| crystal | case | functional | remark | zero-point correction to the activation barrier from the adsorbed state [eV] | ZPE correction to E_TS (referenced to separated reactants) [eV] | ZPE correction to ΔE_coads of both molecules before reaction [eV] | zero-point vibrational energy correction to the overall reaction energy, separated reactants to separated products [eV] |
|---|---|---|---|---|---|---|---|
| a-SiO2 surface, OH coverage 4.1 nm⁻² | etch step (*O)2SiF(OH) + HF(g) + NH3(g) → (*O)SiF2(OH) + *OH + NH3(g) (HF breaking the Si-O back bond, with NH3 as the proton's relay), site with one Si atom initially bonded to one F (1.59 Å) and three O (1.59, 1.61, 1.63 Å), 1.45 nm² surface cell | r2SCAN+rVV10 | one patch of a glass that a learned potential made; one site of one small amorphous model; the reference surface relaxed to a lower form; the surface is metastable, as it has a lower form | -0.02 | 0.13 | 0.15 | 0.08 |